wurtzite ZnO containing 25 at.% beryllium relative to total cations, film orientation (0001), -2% biaxial strain, Zn₃₆Be₁₂O₄₈ simulation cell, one quasi-random structure by r2SCAN+rVV10 => mass density 5.558 g/cc, effective polar phonon frequency perpendicular to c 476 cm-1, effective IR-active phonon frequency for E ∥ c 426 cm-1
La-substituted m-phase Hf₀.₅Zr₀.₅O₂ (P21/c) with a La cation fraction of 12.5% and a compensating O-vacancy fraction of 3.12%, stress-free, Hf₁₄Zr₁₄La₄O₆₂ SQS supercell, one configuration by r2SCAN+rVV10 => mass density 7.670 g/cc, effective polar-mode frequency 320 cm-1
tetragonal polymorph of ZrO₂ (P42/nmc) with cerium replacing 18.8% of the host cations, stress-free, Zr₂₆Ce₆O₆₄ SQS supercell, one configuration by r2SCAN+rVV10 => mass density 6.319 g/cc, effective polar-mode frequency 217 cm-1
Hf₀.₅Zr₀.₅O₂ in the tetragonal P42/nmc structure with Ca replacing 3.12% of the cations, charge-balanced by vacancies on 1.56% of the O sites, in-plane cell vectors of the polar phase's (001) plane scaled by -1% biaxial strain, own orientation of lowest energy, one special quasi-random Zr₁₆Hf₁₅CaO₆₃ cell by r2SCAN+rVV10 => mass density 8.136 g/cc, effective polar-mode frequency 200 cm-1
solid CH3GeNO (SMILES O=C=[N][GeH3]), crystal of discrete molecules packed in Pnma, primitive cell of 4 f.u. by rev-vdW-DF2 => ρ 2.145 g/cc, minimum cell length 6.559 Å, median of the three unit-cell edge lengths 6.965 Å, largest lattice constant 7.977 Å, wavenumber of the lowest-lying optical phonon at the Brillouin zone center 26 cm-1
amorphous WSi2 by r2SCAN meta-GGA (remark: not checked against measurements; a learned potential made the glass) => density 9.02 g/cm³, rough bulk modulus 180 GPa
Ba-doped polar orthorhombic ZrO₂ (Pca2₁) with Ba on 3.12% of cation sites and charge-compensating vacancies on 1.56% of O sites, film orientation (111), +1% biaxial strain, Zr₃₁BaO₆₃ simulation cell, one quasi-random structure by r2SCAN+rVV10 => mass density 5.960 g/cc, effective polar-mode frequency 291 cm-1
Mg-doped polar orthorhombic ZrO₂ (Pca2₁) with Mg on 3.12% of cation sites and charge-compensating vacancies on 1.56% of O sites, film orientation (111), 0% biaxial strain, Zr₃₁MgO₆₃ simulation cell, one quasi-random structure by r2SCAN+rVV10 => mass density 5.904 g/cc, effective polar-mode frequency 302 cm-1
monoclinic (P21/c) Hf0.5Zr0.5O2 with Nb on 12.5% of the cation sites and N on 6.25% of the anion sites, stress-free, one quasi-random Hf14Zr14Nb4O60N4 cell by r2SCAN+rVV10 => mass density 7.796 g/cc, effective polar-mode frequency 346 cm-1
orthorhombic titanium monosilicide (TiSi) (Pnma), Si randomly substituted for Ti, concentration 12% on the titanium sublattice, 6.2 per 100 sites overall by DFT (PBEsol) (remark: many defects may have changed form on relaxing) => ρ 4.16 g/cc, ΔV/V0 vs. the defect-free crystal with equal site count (uncertainty ≥ 0.5 percentage points) 0.9 %
ZrO₂ in the tetragonal P42/nmc structure with Be replacing 9.38% of the cations, charge-balanced by vacancies on 4.69% of the O sites, stress-free, Zr₂₉Be₃O₆₁ SQS supercell, one configuration by r2SCAN+rVV10 (remark: the tetragonal cell is distorted, and is tetragonal only on average) => mass density 5.679 g/cc, effective polar-mode frequency 292 cm-1
hexagonal titanium (Ti) (P6₃/mmc), P randomly substituted for Ti, defect-to-lattice-site ratio 12.0:100 by DFT (PBEsol) (remark: the lattice partly rebuilt itself on relaxing; a cell changed shape, which a film might not allow) => ρ 4.77 g/cc, ΔV/V0 vs. the defect-free crystal with equal site count (uncertainty ≥ 0.5 percentage points) -4.6 %